DFT results

crystal; symmetry; system; functional; minimum Sn–Sn separation [Å]
Sr2Ca2La4In7Sn; Cm; close pair; r2SCAN; 4.109